DFT results

Ge(111) with one H on each top Ge atom, etch step (*Ge)3GeBr + Br(g) → (*Ge)2GeBr2 + *Ge• (Br• breaking the Ge-Ge back bond), lateral cell area of 1.25 nm² by r2SCAN+rVV10 (remark: its electronic state is in doubt; the saddle covers only part of the step; the saddle may be that of another motion) -> ZPE correction to the activation energy (from the start of the reaction path) -0.01 eV
(100)-(2×1) Si0.5Ge0.5 with one Cl on each dimer atom, etch step (*Si)GeCl3 + Cl(g) → *Si• + GeCl4(g) (Cl• breaking the last Ge-Si back bond, from the Ge side; once the site has reacted with 2 Cl2), initial bond lengths at one Ge site: Ge–Cl 2.17, 2.17, 2.17 Å, Ge–Si 2.52 Å, cell area 1.22 nm² by r2SCAN+rVV10 (remark: includes the strain of a crowded layer; one random arrangement of the alloy) -> ΔE_ZPE for the barrier measured from the adsorbed state -0.01 eV
θ-TaN(0001), with a full layer of NH in the places of the next N, reaction N-Ta(NMe2)4* + N → N-Ta(NMe2)3(NMeCH2)* + NH (hydrogen abstraction by a radical; following N-H* + Ta(NMe2)5 → N-Ta(NMe2)4* + HNMe2; the grafted Ta is bonded to one N of the surface), 0.89 nm² slab cell by r2SCAN+rVV10 -> ZPE(TS) − ZPE(adsorbed state) -0.18 eV
pristine (110) facet of GaP, reaction H2Se(g) → SeH* + H* (dissociative adsorption; SeH goes to the Ga atom and H to the P atom) at two bonded surface atoms (bare Ga and bare P), periodic cell with a 1.25 nm² cross section by r2SCAN+rVV10 -> ZPE contribution to Ea (from the adsorbed state) -0.07 eV, zero-point vibrational energy (ZPVE) correction to the transition state energy with respect to the isolated reactants -0.02 eV, zero-point energy correction to the adsorption energy before reaction 0.04 eV, ZPE correction to the reaction energy, separated reactants to product 0.07 eV
β-ZrF4(100) with one extra ZrF4 unit, ligand transfer F* + NbCl5 → Cl* + NbFCl4, which hands Cl to the added Zr atom (originally bonded to 6 F), lateral cell area of 1.54 nm² by r2SCAN+rVV10 -> ΔE_ZPE for the barrier measured from the adsorbed state -0.01 eV, ΔZPE‡ (separated reactants → TS) 0.03 eV, zero-point correction to the adsorption energy before reaction 0.04 eV, difference in zero-point vibrational energy between the separated products and the separated reactants 0.00 eV
hydroxylated α-Al2O3 (0001) with a bridging OH density of 15.3 nm⁻², reaction O-H* + Al(iBu)3 → O-Al(iBu)2* + isobutane (first ligand exchange), periodic cell with a 1.37 nm² cross section by r2SCAN+rVV10 -> ZPE contribution to Ea (from the adsorbed state) -0.11 eV, zero-point vibrational energy (ZPVE) correction to the transition state energy with respect to the isolated reactants -0.10 eV, zero-point energy correction to the adsorption energy before reaction 0.02 eV, vibrational zero-point energy of the separated products relative to the separated reactants 0.03 eV
adsorbate-free Cu(110), reaction Ti(NMe2)4 → Ti(NMe2)3* + NMe2* (dissociative adsorption), 1.08 nm² slab cell by r2SCAN+rVV10 (remark: a structure isn't fully relaxed; crowded by its periodic images) -> ZPE(TS) − ZPE(adsorbed state) -0.03 eV, difference in zero-point energy between the transition state and the separated reactants -0.03 eV
alpha-cristobalite SiO2 (101) surface, single silanol coverage 4.9 /nm², reaction O-Fe(C5H5)* + H2 → O-FeH* + CpH (co-reactant's ligand exchange; following O-H* + FeCp2 → O-Fe(C5H5)* + CpH; the grafted Fe is bonded to one O and one OH of the surface), 1.63 nm² slab cell by r2SCAN+rVV10 -> ZPE(TS) − ZPE(adsorbed state) -0.06 eV, difference in zero-point energy between the transition state and the separated reactants 0.06 eV, zero-point energy correction to the adsorption energy before reaction 0.12 eV, zero-point vibrational contribution to the energy of reaction, from isolated reactants to isolated products 0.15 eV
β-Si3N4(0001) terminated with 6.0 NH2 and 6.0 NH groups per nm², reaction N-AlCl2* + NH3 + NH3 → N-AlCl(NH2)* + NH3·HCl (co-reactant's ligand exchange; following N-H* + AlCl3 → N-AlCl2* + HCl; the grafted Al is bonded to one N and two NH2 of the surface), 1.50 nm² slab cell by r2SCAN+rVV10 (remark: other bonds change too; the saddle covers only part of the step) -> zero-point correction to the activation barrier from an intermediate -0.10 eV, difference in zero-point energy between the transition state and the separated reactants 0.13 eV
otherwise clean InP(111)A-2×2, reaction AsH2C(CH3)3(g) + Cl* → AsHC(CH3)3* + HCl(g) (exchange with a surface group; the molecule's H atom bonds to the surface group's Cl atom, and the rest of the molecule stays on the surface) at a surface In atom, a neighbouring P bears H, 1.80 nm² cell by r2SCAN+rVV10 -> ZPE(TS) − ZPE(adsorbed state) -0.05 eV, difference in zero-point energy between the transition state and the separated reactants -0.04 eV, zero-point energy correction to the adsorption energy before reaction 0.01 eV, zero-point vibrational contribution to the energy of reaction, from isolated reactants to isolated products -0.06 eV
amorphous Si2N2O with 1.7 NH2, 3.4 OH and 3.4 NH per nm², etch step (*NH)2(*O)Si(OH) + HF(g) + H2O(g) → (*NH)2(*O)SiF + H2O(g) + H2O(g) (HF replacing OH, with H2O as the proton's relay), at the Si that starts bonded to O at 1.62, O at 1.66, N at 1.70 and N at 1.73 Å, whose 1.62 Å bond breaks, 1.18 nm² cell by r2SCAN+rVV10 (remark: one patch of a glass that a learned potential made; one site of one small amorphous model; the saddle may be that of another motion; the surface is metastable, as it has a lower form) -> zero-point vibrational energy (ZPVE) correction to the barrier height from the adsorbed state 0.12 eV, zero-point correction to the barrier measured from the separated reactants 0.24 eV
ScF3(100) (6-fold coordinated site), ligand transfer F* + AlCl(CH3)2 → Cl* + AlF(CH3)2, which hands Cl to a top Sc atom (originally bonded to 6 F), lateral cell area of 1.62 nm² by r2SCAN+rVV10 -> ΔE_ZPE for the barrier measured from the adsorbed state -0.02 eV, ΔZPE‡ (separated reactants → TS) 0.07 eV, zero-point correction to the adsorption energy before reaction 0.09 eV, difference in zero-point vibrational energy between the separated products and the separated reactants 0.01 eV
(0001) LaF3 surface, ligand transfer F* + Al(CH3)2(OCH3) → OCH3* + AlF(CH3)2, which hands OCH3 to a top La atom (originally bonded to 9 F), lateral cell area of 1.33 nm² by r2SCAN+rVV10 (remark: other bonds change too) -> ΔE_ZPE for the barrier measured from the adsorbed state -0.01 eV, ΔZPE‡ (separated reactants → TS) 0.05 eV, difference in zero-point vibrational energy between the separated products and the separated reactants -0.01 eV
bare (10-10) surface of wurtzite ZnO, reaction ZnEt2 → ZnEt* + Et* (dissociative adsorption), 1.34 nm² slab cell by r2SCAN+rVV10 -> ZPE(TS) − ZPE(adsorbed state) 0.00 eV, difference in zero-point energy between the transition state and the separated reactants -0.01 eV, zero-point energy correction to the adsorption energy before reaction -0.01 eV, ZPE correction to the reaction energy, separated reactants → product -0.02 eV
3C-SiC(001) (2×1), H-covered apart from the site, reaction H(g) + SiH2Cl* → SiH2* + HCl(g) (abstraction by a radical) at a surface Si atom, neighbouring Si site occupied by H, cell area 1.52 nm² by r2SCAN+rVV10 -> ZPE(TS) − ZPE(adsorbed state) -0.01 eV, difference in zero-point energy between the transition state and the separated reactants 0.02 eV, zero-point energy correction to the adsorption energy before reaction 0.03 eV, zero-point vibrational contribution to the energy of reaction, from isolated reactants to isolated products 0.09 eV
Si(100)-2×1 with the dangling bond of every dimer atom saturated by one H, etch step (*Si)SiI3 → *SiI + SiI2(g) (SiI2 leaving; once the site has reacted with 2 HI), periodic slab with a lateral area of 1.18 nm² by r2SCAN+rVV10 -> zero-point correction to the activation barrier -0.03 eV
amorphous HfF4, ligand transfer F* + HBr → Br* + HF, which hands Br to a top Hf atom (originally bonded to 6 F), 1.39 nm² cell by r2SCAN+rVV10 (remark: one site of one small amorphous model) -> ΔE_ZPE for the barrier measured from the adsorbed state -0.04 eV, ΔZPE‡ (separated reactants → TS) 0.01 eV, zero-point correction to the adsorption energy before reaction 0.06 eV, difference in zero-point vibrational energy between the separated products and the separated reactants 0.06 eV
bare monoclinic HfO2(-111), reaction Ta(NMe2)5 → Ta(NMe2)4* + NMe2* (dissociative adsorption), 1.31 nm² slab cell by r2SCAN+rVV10 -> ZPE(TS) − ZPE(adsorbed state) -0.03 eV, difference in zero-point energy between the transition state and the separated reactants -0.04 eV, zero-point energy correction to the adsorption energy before reaction -0.01 eV, ZPE correction to the reaction energy, separated reactants → product -0.02 eV
Ta(110) with 0.8 Br per nm² on its terrace, etch step *Ta + *Br → TaBr(g) (the Ta is an adatom, and takes Br from the terrace), 1.23 nm² cell by r2SCAN+rVV10 -> zero-point correction to the activation barrier -0.01 eV
adsorbate-free W(110), reaction F* + H* → HF (ligand's removal by adsorbed hydrogen; following HF → F* + H*), 1.13 nm² slab cell by r2SCAN+rVV10 -> zero-point correction to the activation barrier -0.07 eV, ZPE contribution to the reaction energy, taken to the separated products 0.03 eV
hydroxylated m-ZrO2(-111) with 4.5 bridging OH per nm², reaction O-Zr(OMe)3* + H2O → O-Zr(OH)(OMe)2* + MeOH (co-reactant's ligand exchange; following O-H* + Zr(OMe)4 → O-Zr(OMe)3* + MeOH; the grafted Zr is bonded to two O of the surface), periodic cell with a 1.33 nm² cross section by r2SCAN+rVV10 -> ZPE contribution to Ea (from the adsorbed state) -0.11 eV, zero-point vibrational energy (ZPVE) correction to the transition state energy with respect to the isolated reactants -0.01 eV, zero-point energy correction to the adsorption energy before reaction 0.10 eV, vibrational zero-point energy of the separated products relative to the separated reactants 0.04 eV
pristine (110) facet of AlAs, reaction GeH4(g) → GeH3* + H* (dissociative adsorption; GeH3 goes to the Al atom and H to the As atom) at two bonded surface atoms (bare Al and bare As), periodic cell with a 1.36 nm² cross section by r2SCAN+rVV10 -> ZPE contribution to Ea (from the adsorbed state) -0.08 eV, zero-point vibrational energy (ZPVE) correction to the transition state energy with respect to the isolated reactants -0.05 eV, zero-point energy correction to the adsorption energy before reaction 0.03 eV, ZPE correction to the reaction energy, separated reactants to product 0.00 eV
clean InN(000-1) with a 2×2 In-adatom reconstruction, reaction Ga(C2H5)3(g) → Ga(C2H5)2* + C2H5* (dissociative adsorption; Ga(C2H5)2 goes to the N rest atom and C2H5 to the In adatom) at an adatom and the nearest rest atom (bare In and bare N), 1.30 nm² slab cell by r2SCAN+rVV10 -> ZPE(TS) − ZPE(adsorbed state) -0.02 eV, difference in zero-point energy between the transition state and the separated reactants -0.04 eV, zero-point energy correction to the adsorption energy before reaction -0.02 eV, ZPE correction to the reaction energy, separated reactants → product 0.01 eV
hydroxylated hexagonal La2O3(0001) surface with 10.0 OH/nm², reaction O-H* + InMe3 → O-InMe2* + CH4 (first ligand exchange), 1.20 nm² slab cell by r2SCAN+rVV10 -> ZPE(TS) − ZPE(adsorbed state) -0.06 eV, difference in zero-point energy between the transition state and the separated reactants -0.01 eV, zero-point energy correction to the adsorption energy before reaction 0.04 eV
bare Ni(111), reaction H2O → OH* + H* (dissociative adsorption), 0.83 nm² cell by r2SCAN+rVV10 -> ZPE(TS) − ZPE(adsorbed state) -0.22 eV, difference in zero-point energy between the transition state and the separated reactants -0.14 eV, zero-point energy correction to the adsorption energy before reaction 0.08 eV, ZPE correction to the reaction energy, separated reactants → product -0.03 eV
otherwise bare InAs(110), reaction H* + H* → H2(g) (recombinative desorption) at two top atoms that face each other across a trough (In-H and As-H), 1.57 nm² slab cell by r2SCAN+rVV10 -> zero-point correction to the activation barrier -0.09 eV, ZPE contribution to the reaction energy, taken to the separated products -0.09 eV
adsorbate-free rutile-type SnO2(110), ligand transfer O* + PF5 → O-PF4* + F*, which hands F to a top Sn atom (originally bonded to 5 O), lateral cell area of 1.29 nm² by r2SCAN+rVV10 (remark: sensitive to the slab's thickness; the saddle may be that of another motion) -> ΔE_ZPE for the barrier measured from the adsorbed state -0.01 eV, ΔZPE‡ (separated reactants → TS) 0.03 eV
hydroxylated bixbyite Y2O3(111), with 3.1 bridging OH per nm², etch step *Y + *OH + HF(g) + H2O(g) → *Y-F + H2O(g) + H2O(g) (HF turning OH into H2O, with H2O as the proton's relay), lateral cell area of 1.94 nm² by r2SCAN+rVV10 -> ΔE_ZPE for the barrier measured from the adsorbed state -0.05 eV, ΔZPE‡ (separated reactants → TS) 0.11 eV, zero-point energy correction to the co-adsorption energy of the reactant pair before reaction 0.17 eV, difference in zero-point vibrational energy between the separated products and the separated reactants 0.02 eV
otherwise bare AlN(10-10), reaction H2(g) + C2H5* → H* + C2H6(g) (exchange with a surface group; the molecule's H atom bonds to the surface group's C atom, and the rest of the molecule stays on the surface) at a surface Al atom, neighbouring N site occupied by H, cell area 1.23 nm² by r2SCAN+rVV10 -> ZPE(TS) − ZPE(adsorbed state) -0.01 eV, difference in zero-point energy between the transition state and the separated reactants 0.12 eV, zero-point energy correction to the adsorption energy before reaction 0.13 eV, zero-point vibrational contribution to the energy of reaction, from isolated reactants to isolated products 0.19 eV
α-AlF3(01-12) at its fivefold site, ligand transfer F* + SiCl4 → Cl* + SiFCl3, which hands Cl to a top Al atom (originally bonded to 5 F; already with 1 Cl in place of as many F), 1.92 nm² cell by r2SCAN+rVV10 (remark: other bonds change too) -> ΔE_ZPE for the barrier measured from the adsorbed state -0.01 eV, ΔZPE‡ (separated reactants → TS) 0.02 eV
clean Si(001) 2×1, reaction Bi (second layer) + Si (top layer) → Bi (top layer) + Si (second layer) (direct exchange between the top two layers; the two bonded atoms swap places directly, with no adatom or vacancy to help), 2.36 nm² slab cell by r2SCAN+rVV10 -> zero-point correction to the activation barrier from an intermediate -0.03 eV, ZPE contribution to the reaction energy ΔE 0.02 eV
H-covered Ge(001)-2×1, reaction Si2H6(g) + H* → SiH3* + SiH4(g) (exchange with a surface group; the molecule's Si atom gives one of its own H atoms to the leaving group, and takes the surface's) at a surface Sn atom next to Ge, 2.56 nm² cell by r2SCAN+rVV10 -> ZPE(TS) − ZPE(adsorbed state) -0.05 eV, difference in zero-point energy between the transition state and the separated reactants -0.01 eV, zero-point energy correction to the adsorption energy before reaction 0.04 eV, zero-point vibrational contribution to the energy of reaction, from isolated reactants to isolated products 0.01 eV